First-principles data

Ba₃RhO₅ (Immm, no. 71)
functional: r²SCAN
shear modulus: 39 GPa
Young's modulus: 103 GPa

WTe₃O₁₂ (P1̄, no. 2)
functional: Boltzmann equation in the hybrid HSE06
share of the lattice thermal conductivity that is tunnelling between modes at 300 K by the Boltzmann equation in HSE06: 1.46 %
ratio of the best direction's lattice thermal conductivity to the worst's at 300 K by the Boltzmann equation in HSE06: 1.33
lattice thermal conductivity in its worst direction at 300 K by the Boltzmann equation in HSE06: 26.25 W/(m K)
mean width of the phonons, as a share of their frequency, at 300 K by the Boltzmann equation in HSE06: 0.95 %
mean lattice thermal conductivity at 300 K by the Boltzmann equation in HSE06: 29.99 W/(m K)
mean lattice thermal conductivity in HSE06 at 300 K in grains of 20 nm: 8.38 W/(m K)